Within r2SCAN+rVV10, a WC-type ZrTe(10$\bar{1}$0)/cubic ZnS(100) junction (remark: this method failed a lab check: work of separation) is found to have a work of separation of 0.483 J/m².
Within HSE06 + spin-orbit coupling, the InGaN (In content 37.5%)–InGaN (In content 12.5%) heterointerface on a (0001) In$_{0.375}$Ga$_{0.625}$N substrate (remark: this method failed a lab check: barrier for holes) is found to have an E$_{v}$(In$_{0.375}$Ga$_{0.625}$N) - E$_{v}$(In$_{0.125}$Ga$_{0.875}$N) of 0.103 eV.
TiAgB (space group P-3m1) was studied in a learned potential, on a structure that the potential relaxed and DFT didn't, where its MLIP-relaxed volume (no DFT relaxation) equals 12.96 Å3/atom, its E$_{f}$ (MLIP energy and geometry, not DFT-relaxed) equals -0.461 eV per atom and its ML-potential decomposition energy (negative if stable, structure relaxed by the potential and not by DFT) equals 86 meV/atom.
P-3m1 Mg3Sb2(0001) on Fd-3m Ge(110), fit 2 was studied in r2SCAN+rVV10 with HSE06 band edges, where its E$_{v}$(Mg$_{3}$Sb$_{2}$) - E$_{v}$(Ge) equals -0.413 eV and its E$_{c}$(Mg$_{3}$Sb$_{2}$) - E$_{c}$(Ge) equals -0.566 eV.
Within r2SCAN meta-GGA, V$_{2}$Be$_{3}$Si (space group R$\bar{3}$m) is found to have a magnetic moment of 0.00 μ_B/atom.
Cmcm CaSO4(001) on P63mc ZnO(10-10) was studied in r2SCAN+rVV10, where its work of separation equals 0.616 J/m², its shortest interatomic distance across the interface equals 2.04 Å and its interface dipole equals -0.287 eV.
Within r2SCAN+rVV10 with HSE06 band edges, the TiO$_{2}$(100) [P4$_{2}$/mnm]/orthorhombic SnS(100) heterojunction is found to have an E$_{v}$(TiO$_{2}$) - E$_{v}$(SnS) of -2.99 eV and an E$_{c}$(TiO$_{2}$) - E$_{c}$(SnS) of -0.845 eV.
Within r2SCAN+rVV10, a tetragonal V$_{8}$N(100)/cubic GaSb(110) junction (remark: this method failed a lab check: work of separation) is found to have a work of separation of 2.90 J/m².